Nb3V3S8 [Pm], (100)-plane biaxial strain: +2.4%, cell clamped out of plane; MACE-MPA-0 (machine-learned potential); E_strain: 11.39 meV atom⁻¹; average in-plane stress (tensile positive): 3.867 GPa
Pb2Sn8Se5Te5 [Cm], under biaxial strain of -1.6% in the (001) plane; SCAN (remark: doubtful: the gap is so narrow that the bands may be crossed or inverted); calculated energy band gap: 0.0 eV
YScN2 [P4/mmm]; GGA-PBEsol; cell volume per atom: 13 Å³/atom
FeCo2NiB4 [Pm]; PET-OMat-S (machine-learned potential); cell volume per atom: 8 Å³/atom
alpha-SnO [P4/nmm]; PBEsol+D3(BJ) (remark: doubtful: it includes the strain energy of another functional's geometry); structural energy difference relative to the Cmc21 form: -126.7 meV atom⁻¹
MgAl [R-3m]; EAM (force field); cell volume per atom: 19 Å³/atom
KScAg4O4 [I-4m2]; GGA-PBEsol; cell volume per atom: 15 Å³/atom
perovskite CdHfO3; LAK; calculated energy band gap: 3.4 eV
Nb3Ru2CoGe3 [Ima2]; GGA-PBE; largest single-site spin moment (m_max): 0.690 μB
hcp Ni, treated as non-magnetic; GGA-PBE; lattice parameter along the a axis: 2.476 Å; lattice constant c: 4.089 Å; theoretical density: 8.981 g/cc; average nearest-neighbor distance ⟨dNN⟩: 2.476 Å [experiment: Ni (Fm-3m): density 8.8 g/cm³; Ni (α, hcp, P63/mmc): a = 2.5, c = 4.09 Å]
KAgBrI [R3m], at 0.5 GPa; DFT-LDA; cell volume per atom: 29 Å³/atom
Sc2InN3 [I4/mmm]; PET-OMAD-S (machine-learned potential); Hill shear modulus: 122.3 GPa; modulus of elasticity (Hill average): 302.4 GPa; C11: 381.7 GPa; C12: 80.84 GPa; C13: 120.3 GPa; C33: 312.7 GPa
Cd3HgSe2Te2 [Pmm2], under biaxial strain of -3% in the (001) plane; DFT-LDA; E_strain: 8.002 meV atom⁻¹; average in-plane stress (tensile positive): -1.399 GPa
BaSr2O3 [P-3m1]; RPBE; bulk modulus: 72 GPa
ZrWN [P4/nmm]; PET-OMAD-S (machine-learned potential); bulk modulus: 173 GPa
LaYSc2O6 [P-3m1], under biaxial strain of -1% in the (0001) plane; MACE-MPA-0 (machine-learned potential); cell volume per atom: 14 Å³/atom